Simulation summary

Formula	Symmetry	Functional	Width of the hyperbolic range of photon energy [eV]	Redness a*	Yellowness b*	Least plasma energy over polarisations [eV]	Share of sunlight that a flat surface absorbs [%]	Plasmonic quality −ε1/ε2 at 250 nm
cubic CaIn	No. 221	r2SCAN meta-GGA	0.00	10	2	6.38	33	0.25